Task: estimate the r2SCAN result for neutral V_P in yavapaiite-type BaSn(PO4)2 (at the P-rich extreme).
Answer: E_f 12.89 eV

Q: What does r²SCAN+rVV10 give for neutral V_Se in AgInSeS (Cc, monoclinic) (at the Se-rich extreme)?
A: The E_f is 2.09 eV.

Task: estimate the r2SCAN result for neutral V_La in LaCuSi (P6_3/mmc, hexagonal) (at the La-rich extreme).
Answer: E_f 4.40 eV

Q: What does r2SCAN give for neutral V_Te in A15 Nb3Te (at the Te-rich extreme) (remark: ends as Nb on Te's site beside a vacancy of Nb)?
A: The E_f is 2.74 eV.

Task: estimate the r2SCAN result for neutral V_Cu in Cu3Sn (Cmcm, orthorhombic) (8g (0.25, 0.86, 0.25), copper-rich growth).
Answer: E_f 0.29 eV

Q: What does r²SCAN+U give for neutral v_Lu in pyrochlore Lu2V2O7 (at the Lu-rich extreme)?
A: The E_f is 8.35 eV.

Q: What does r²SCAN+rVV10 give for neutral V_K in K4HgAs2 (R-3m, rhombohedral) (Wyckoff position 6c at (0, 0, 0.39), K-rich limit)?
A: The E_f is 1.97 eV.

Task: estimate the r2SCAN result for neutral V_Cu in Sc4PtCu2Al (R-3m, rhombohedral) (at the Cu-rich extreme).
Answer: E_f 1.04 eV

Q: What does r2SCAN give for a neutral Cu vacancy in CuHg2AlS4 (I-4) (Cu-rich)?
A: The E_f is 0.87 eV.

Task: estimate the r2SCAN result for neutral v_S in Nb4VS8 (P6_3/mmc, hexagonal) (under S-rich growth conditions, lattice site 4f (1/3, 2/3, 0.12)).
Answer: E_f 3.45 eV

Q: What does r2SCAN give for neutral V_Ti in Ti5Mn4Au (P4/mmm, tetragonal) (2g (0, 0, 0.38), titanium-rich growth) (remark: ends as Mn on Ti's site beside a vacancy of Mn)?
A: The E_f is 1.85 eV.

Task: estimate the r²SCAN+U result for a neutral O vacancy in cubic BaFeO3 (Pm-3m) (O-rich).
Answer: E_f 0.23 eV

Q: What does r2SCAN give for a neutral Al vacancy in Nb5AlSb2 (I4/mcm) (Al-rich)?
A: The E_f is 3.57 eV.

Q: What does r2SCAN give for neutral V_Ge in ordered Sn0.125Ge0.875 (P-43m, cubic) (4e (0.26, 0.26, 0.26), Ge-rich environment)?
A: The E_f is 1.98 eV.

Task: estimate the r²SCAN+rVV10 result for neutral V_Ba in BaCd2P2 (P-3m1, trigonal) (at the Ba-rich extreme).
Answer: E_f 4.95 eV

Q: What does r2SCAN give for neutral V_Mg in anticotunnite Mg2Si (Wyckoff position 4c at (0.03, 0.25, 0.17), Mg-rich limit)?
A: The E_f is 1.36 eV.

Q: What does r2SCAN give for neutral v_V in AlV3O9 (C2/c, monoclinic) (4e (0, 0.49, 0.25), V-rich environment)?
A: The E_f is 11.72 eV.

Task: estimate the r2SCAN result for neutral V_Pt in MoPt2 (Immm, orthorhombic) (at the Pt-rich extreme).
Answer: E_f 2.25 eV

Task: estimate the r2SCAN result for neutral V_In in BaIn2O4 (P2_1/c, monoclinic) (4e (0.44, 0.25, 0.45), In-rich environment).
Answer: E_f 6.49 eV

Q: What does r2SCAN give for a neutral O vacancy in MgO (Fm-3m) (O-rich)?
A: The E_f is 7.40 eV.

Q: What does r²SCAN+U give for neutral V_O in Magnéli phase Ti8O15 (Wyckoff position 2i (0.43, 0.65, 0.52), O-rich limit)?
A: The E_f is 5.29 eV.

Q: What does r2SCAN give for neutral V_N in ZrTi2N4 (Cmcm, orthorhombic) (Wyckoff position 4c at (0, 0.46, 0.25), N-rich limit)?
A: The E_f is 0.90 eV.

Q: What does r2SCAN give for a neutral Ba vacancy in BaZn2Sn2 (P4/nmm) (Ba-rich)?
A: The E_f is 3.58 eV.

Task: estimate the r2SCAN result for neutral V_O in Ag3AsO4 (P-43n, cubic) (at the O-rich extreme).
Answer: E_f 1.76 eV

Q: What does r2SCAN give for neutral V_Al in BiGa2Al(BO3)4 (C2, monoclinic) (at the Al-rich extreme)?
A: The E_f is 13.42 eV.

Task: estimate the r²SCAN+U result for neutral V_O in Sr6YMn(BO3)6 (P-1, triclinic) (Wyckoff position 2i (0.43, 0.23, 0.5), O-rich limit).
Answer: E_f 3.71 eV

Task: estimate the r²SCAN+U result for a neutral O vacancy in MnSiO3 (P21/c) (site 4e at 0.38 0.01 0.22, O-rich).
Answer: E_f 5.78 eV

Q: What does r2SCAN give for neutral V_Sb in Mg4Pt15Sb (P4/mmm, tetragonal) (at the Sb-rich extreme)?
A: The E_f is 1.65 eV.

Task: estimate the r²SCAN+U result for neutral V_Sr in α-SrCr2O4 (Wyckoff 2a, (x, y, z) = (0.25, 0.25, 0.14), Sr-rich chemical potentials).
Answer: E_f 6.68 eV

Task: estimate the r²SCAN+rVV10 result for a neutral O vacancy in In(TeO3)F (P21/c) (site 4e at 0.27 0.57 0.36, O-rich).
Answer: E_f 3.63 eV

Q: What does r2SCAN give for neutral v_B in VCoB3 (Cmcm, orthorhombic) (Wyckoff position 4c at (0, 0.47, 0.25), B-rich limit)?
A: The E_f is 1.35 eV.

Task: estimate the r²SCAN+rVV10 result for neutral V_Co in Th8Co3IrSe4 (R-3m, rhombohedral) (at the Co-rich extreme).
Answer: E_f 1.20 eV